First-principles data

InSc₃ (Pmmn) was studied in r2SCAN meta-GGA, where its In magnetic moment equals -0.06 μB.
TlAm2Cl6 (P-31m) was studied in r2SCAN+rVV10, where its Am magnetic moment equals 6.15 μB.
Within r2SCAN meta-GGA, Al₄Rh₃Co (P4/mmm) is found to have a Co magnetic moment of 0.72 μB.
Within r2SCAN meta-GGA, Sn₂RhSc₈ (Immm) is found to have a Rh magnetic moment of -0.05 μB and a Sn magnetic moment of -0.09 μB.